When the (112̄0) surface plane of BaPdNiGa (R3m, No. 160) (film 4.3 angstroms in thickness) is calculated with PBEsol (remark: doubtful), the density of states within about 0.2 eV of the Fermi level is 0.782 states/eV per atom.

We ran HSE06 on a neutral V_In center (next to 2 As, 1 P and 1 Sb) in ordered InP₀.₆As₀.₂Sb₀.₂ (Cm, No. 8) (calculated in a cell of 30 atoms) and found that its mean outward shift of the defect site's first shell of neighbours is -0.659 Å and its largest shift of a host atom is 2.360 Å.

We ran r2SCAN+SOC on Sc2C (P-3m1) and found that its density of states within about 0.4 eV of the Fermi level is 0.736 states/eV per atom.

When orthorhombic bismuth vanadate is calculated with HSE06, the computed smallest direct gap is 3.940 eV.

We ran r²SCAN on a Mn_Zr center in Hf₃Zr₃IrSb₂ (P31m, No. 157) (1 of 9 replaced) and found that its substitution energy is 1.64 eV.

When Sn substituting for Ga in MnGaGe (P4/nmm) (1 in 8) is calculated with r2SCAN+rVV10 (remark: doubtful), the net spin moment of the cell is 25.61 μB.

We ran r²SCAN on the (010) surface plane of Ba₂Bi₂O₂Te₃ (C2/m, No. 12) (film 8.7 angstroms in thickness) and found that its mean distance to the nearest neighbour is 2.467 Å, its distance between the film's outermost nuclei is 6.590 Å and its shortest distance between two atoms is 2.062 Å.

When Ta3NbTi2C6 (P3m1) is calculated with PBEsol, the lattice constant a is 3.112 Å and the lattice constant c is 15.21 Å.

We ran r2SCAN+rVV10 on a neutral Hᵢ center in MoSTe (P3m1, No. 156) (calculated in a cell of 36 atoms) and found that its largest shift of a host atom is 0.053 Å.

We ran LDA on the (100) surface plane of PtPd₅ (C2/m, No. 12) (film 9.0 angstroms in thickness) and found that its work function is 5.64 eV.

When Ca4CuSe5 (Immm) is calculated with r²SCAN, the volume is 24.5 Å³/atom.

We ran HSE06 on a W_Al center (6-fold site) in δ-Pd₂Al₃ (P3̄m1, No. 164) (3.7% W doping) and found that its density of states within about 0.4 eV of the Fermi level is 0.234 states/eV per atom.

When the (100) surface plane of Ba₂CdBi₂ (Cmc2₁, No. 36) (film 5.0 angstroms in thickness) is calculated with r2SCAN+rVV10, the electron affinity is 1.62 eV.

We ran r²SCAN on the (101) surface plane of iron indium sulfide (I4̄2m, No. 121) (film 14.8 angstroms in thickness) and found that its ionization energy is 5.19 eV.

When Ba₂Lu₂O₅ (Ima2, No. 46) is calculated with DD-r2SCANH, the computed widest gap near the Fermi level is 4.940 eV and the computed gap between filled and empty levels is 4.940 eV.

We ran BLYP on a S_O center (3-fold site) in orthorhombic SrCuO₂ (1 of 16 replaced) and found that its density of states within about 0.4 eV of the Fermi level is 0.169 states/eV per atom.

When the (110) surface plane of Hf₅Mn₄Ru (P4/mmm, No. 123) (film 6.7 angstroms in thickness) is calculated with HSE06, the density of states within about 0.2 eV of the Fermi level is 0.623 states/eV per atom, the spin polarisation near the Fermi level is -22.52 % and the largest spin moment on one atom is 4.042 μB.

We ran OFR2 on Sr₂Cu₄ZnSi₃ (C222, No. 21) and found that its density of states within about 0.4 eV of the Fermi level is 0.401 states/eV per atom.

When KHg₄BiAs₂ (P4mm, No. 99) is calculated with HSE06 (remark: doubtful: it includes the strain energy of another functional's geometry), the formation energy is 0.00 eV/atom.

We ran CAM-B3LYP on a Cu_V center in zircon lutetium orthovanadate (1 of 6 replaced) and found that its computed gap between filled and empty levels is 4.608 eV.

We ran r2SCAN+D3(BJ)-ATM on In substituting for Ag in SrMg4AgZn2 (R-3m) (1 in 4) and found that its density of states within about 0.4 eV of the Fermi level is 0.394 states/eV per atom.

When Ta₄Nb₅Rh (P4/mmm, No. 123) is calculated with PBEsol (remark: without LO-TO splitting), the highest zone-center phonon frequency is 211 cm-1.

We ran MS1 on the (101) surface of Rb2OsO4 (I-42m) (15.2 Å film) and found that its ionization energy is 3.58 eV.

We ran AM05 on a neutral V_Sr center in Na₂SrSnI₆ (R3, No. 146) (calculated in a cell of 40 atoms) and found that its net spin moment of the cell is 2 μB and its largest spin moment on one atom is 0.122 μB.